At the SevenNet-l3i5 (machine-learned potential) level, CrHfN2 (space group P4/mmm) shows a V/N of 10.6 Å^3/atom.
At the PBE+U level, K2Fe2Ge2O7 (space group Cm) shows a length of lattice vector a of 5.359 Å, a cell parameter along the b axis of 9.225 Å, a lattice parameter c of 6.922 Å and a conventional unit cell angle β of 91.00 deg.
According to PET-OMat-S (machine-learned potential), cubic SrTiO3 has a longitudinal wave velocity of the polycrystalline aggregate of 7.925 km/s, a polycrystalline transverse sound velocity of 4.650 km/s and a Debye temperature ΘD from the average sound velocity of 665.6 K. Experiment gives it a longitudinal speed of sound of 8.03 km/s (perovskite, isotropic aggregate value), a transverse speed of sound of 4.77 km/s (perovskite, isotropic aggregate) and a Debye temperature of 433 K (oxygen-deficient, n-type).
According to DFT-PBEsol, a nanosheet of ordered Sn0.5Ge0.5O2 (uniaxial strain εxx = -0.8%, x ∥ shortest lattice vector) has an electron affinity of 5.45 eV.
According to SevenNet-0 (machine-learned potential), In3Ga2P3As2 (space group R3m) (external pressure of 1 GPa) has a frequency of the lowest Γ-point optical mode (negative values denote imaginary frequencies) of 36.91 cm^-1.
At the DFT-PBEsol level, a nanosheet of Sc2BiSbSe4Te2 (biaxial in-plane strain ε = +1%) shows an average distance from each atom to its closest neighbor of 2.801 Å, a distance between the outermost atomic planes of 6.617 Å, a minimum first-shell distance around Se of 2.632 Å and a longest Se–X distance (X = first-shell neighbor) of 3.048 Å.
At the SevenNet-l3i5+D3(BJ) (machine-learned potential) level, W2Mo2S7Se (space group P3m1) (-2% biaxial strain in the (0001) plane) shows a strain energy Es of 12.41 meV/atom and a mean in-plane stress (negative in compression) of -5.833 GPa.
According to DFT-PBEsol, MgAl3 (space group Cmmm) has a V/N of 17.5 Å^3/atom.
At the DFT-PBEsol level, Pt3Ni3Ge2Si (space group Pm) (biaxially strained by -1.5% in the (001) plane) shows a DOS within ~0.2 eV of EF of 0.256 states/eV per atom, a strain energy Es of 4.215 meV/atom and a mean in-plane stress (negative in compression) of -3.318 GPa.
At the PET-OMat-S (machine-learned potential) level, SnSi2CGe2 (space group P3m1) shows an elastic stiffness constant C44 of 34.36 GPa, a Poisson's ratio νH in the Hill approximation of 0.311, an estimated Vickers hardness (empirical correlation) of 4.877 GPa, a longitudinal wave velocity of the polycrystalline aggregate of 5.057 km/s, a polycrystalline transverse sound velocity of 2.647 km/s and a Debye temperature ΘD from the average sound velocity of 325.1 K.
At the optB86b-vdW level, Pb2ZrTiO6 (space group P4/mmm) (remark: doubtful: it includes the strain energy of another functional's geometry) shows a formation energy from the elements of -2.60 eV/atom.
At the SevenNet-0 (machine-learned potential) level, Sc6BN7 (space group C2/m) shows a formation energy from the elements of -1.40 eV/atom.